Compound & Space group & Functional & Lowest optical phonon frequency at Γ (imaginary shown as negative) [1/cm] \\
\hline
cubic TaW$_2$Mo & F$\bar{4}$3m & EAM (force field) & 164.2 \\